[r2SCAN] monoclinic K3InF7 (Cm): hole effective mass along b = 30 mₑ
[r2SCAN+U] KCrAs2O7 (P-1): hole effective mass at 5° from the b axis = 14 mₑ, hole mass 13° off the c-axis = 26 mₑ
[r2SCAN] monoclinic BaPt2P3 (P2_1/c): hole effective mass along b = 0.34 mₑ, effective hole mass 8° away from the [101] direction = 0.46 mₑ, effective hole mass 12° away from the [10−1] direction = 1.1 mₑ
[r2SCAN] monoclinic K3NaPb2O6 (C2/m): a-axis hole mass mh,a = 5.7 mₑ, hole effective mass along b = 7.7 mₑ, mh* (⊥ ab plane) = 9.6 mₑ
[r2SCAN+rVV10] Bi6SiTe10 (R-3m): valence-band hole effective mass within the ab plane = 0.44 mₑ, c-axis hole mass mh,c = 2.0 mₑ
[r2SCAN+rVV10] rhombohedral Cs3Rb4NaCl8 (R-3m): valence-band hole effective mass within the ab plane = 5.6 mₑ, c-axis hole mass mh,c = 5.7 mₑ
[r2SCAN+rVV10] monoclinic CsAuSnS3 (C2/m): hole effective mass along b = 0.48 mₑ, effective hole mass 22° away from the [101] direction = 2.4 mₑ, effective hole mass 11° away from the [10−1] direction = 6.0 mₑ
[r2SCAN] orthorhombic K4Zn2SnSi (Amm2): a-axis hole mass mh,a = 0.74 mₑ, hole effective mass along b = 0.87 mₑ, c-axis hole mass mh,c = 2.5 mₑ